Simulation summary

- interstitial H near the interface of SiO2 on the polar faces of 4H-SiC, 0.3 Å into the amorphous SiO2 from interface 2, the C face, (000-1), of 4H-SiC against SiO2, bonded to 1 C + 1 Si at charge +1, bonded to 1 Si at charge -1: HISS (remark: one site in one model; shallow levels aren't counted; its depth differs with its charge) equilibrium charge state for E$_F$ = E$_{VBM}$ of 4H-SiC 1 e, equilibrium charge state at E$_F$ = E$_C$ in 4H-SiC -1 e